Calculated properties

r2SCAN run on (100) orthorhombic Ag3PTe4 surface (space group Pmn21, orthorhombic), 8.7 Å film finished: conduction band minimum below the vacuum level = 3.6 eV
r²SCAN+rVV10 run on Co7Pd2Ni5 (space group P3m1), Au substituting for Pd (next to 6 Ni and 6 Pd), 16.7% Au finished: electronic density of states near the Fermi level (within about 0.4 eV) = 0.974 states/eV per atom, spin polarisation in the vicinity of the Fermi level = -69.83 %, total magnetic moment per cell = 50.6 μ_B, highest spin magnetic moment among all atomic sites = 1.997 μ_B